First-principles data

Ti4Mo3Rh [Pmmm, #47]; MACE-MPA-0 (machine-learned potential); shear modulus (Hill average) 40.10 GPa; Young's modulus (Hill average) 110.7 GPa; Poisson's ratio (Hill average) 0.380; longitudinal speed of sound in a polycrystal 5.164 km/s; transverse speed of sound in a polycrystal 2.273 km/s; elastic Debye temperature 305.9 K
BaZn2InSn [I-4m2, #119]; PET-MAD-S 1.6 (machine-learned potential); shear modulus (Hill average) 30.14 GPa; Young's modulus (Hill average) 73.85 GPa; elastic constant C11 71.49 GPa; elastic constant C12 26.68 GPa; elastic constant C13 31.74 GPa; elastic constant C33 81.22 GPa
Ta5NbC6 [P-62m, #189]; PET-OMAD-S (machine-learned potential); shear modulus (Hill average) 129.1 GPa; Young's modulus (Hill average) 335.2 GPa; elastic constant C11 409.6 GPa; elastic constant C12 217.3 GPa; elastic constant C13 164.0 GPa; elastic constant C33 599.4 GPa
Na2AuCuTe2 [P-6m2]; MACE-MPA-0 (machine-learned potential); shear modulus (Hill average) 12.13 GPa; Young's modulus (Hill average) 32.61 GPa; elastic constant C11 98.11 GPa; elastic constant C12 59.31 GPa; elastic constant C13 13.26 GPa; elastic constant C33 28.63 GPa
Hg2Zn3S3Se2 [R3m]; DFT-PBEsol; shear modulus (Hill average) 22.53 GPa; Young's modulus (Hill average) 60.41 GPa; elastic constant C11 89.71 GPa; elastic constant C12 47.99 GPa; elastic constant C13 43.87 GPa; elastic constant C33 122.7 GPa
ordered La2Al2Se0.5S0.5 [C2/m, #12]; PET-MAD-S 1.6 (machine-learned potential); shear modulus (Hill average) 35.78 GPa; Young's modulus (Hill average) 90.38 GPa; highest zone-centre vibration of the computed cell 373.2 cm⁻¹; energy of mixing from La2Al2Se and La2Al2S in the R-3m structure 2.085 meV/atom; Poisson's ratio (Hill average) 0.263; longitudinal speed of sound in a polycrystal 4.789 km/s
CrP2 [P-6m2]; BEEF-vdW; shear modulus (Hill average) 73.99 GPa; Young's modulus (Hill average) 187.1 GPa; elastic constant C11 168.9 GPa; elastic constant C12 82.10 GPa; elastic constant C13 83.89 GPa; elastic constant C33 450.7 GPa
TiTaCr4 [F-43m]; MACE-MPA-0 (machine-learned potential); shear modulus (Hill average) 60.70 GPa; Young's modulus (Hill average) 164.9 GPa; elastic constant C11 258.6 GPa; elastic constant C12 161.0 GPa; elastic constant C44 70.26 GPa; Poisson's ratio (Hill average) 0.358
LiCdAlTe3 [Cm, #8]; DFT-PBEsol; shear modulus (Hill average) 12.63 GPa; Young's modulus (Hill average) 33.48 GPa; Poisson's ratio (Hill average) 0.326; longitudinal speed of sound in a polycrystal 3.206 km/s; transverse speed of sound in a polycrystal 1.631 km/s
MgTiAuAg [F-43m, #216]; PET-MAD-S 1.6 (machine-learned potential); shear modulus (Hill average) 33.42 GPa; Young's modulus (Hill average) 89.46 GPa; elastic constant C11 110.7 GPa; elastic constant C12 83.15 GPa; elastic constant C44 59.61 GPa; Poisson's ratio (Hill average) 0.339
ordered AlP0.25As0.25Sb0.5 [P-4m2, #115]; SevenNet-l3i5 (machine-learned potential); shear modulus (Hill average) 25.98 GPa; Young's modulus (Hill average) 68.13 GPa; elastic constant C11 96.27 GPa; elastic constant C12 36.43 GPa; elastic constant C13 47.36 GPa; elastic constant C33 86.15 GPa
BaBi2O6 [P-31m]; DFT-PBEsol; shear modulus (Hill average) 30.76 GPa; Young's modulus (Hill average) 81.15 GPa; elastic constant C11 154.2 GPa; elastic constant C12 83.94 GPa; elastic constant C13 44.05 GPa; elastic constant C33 79.61 GPa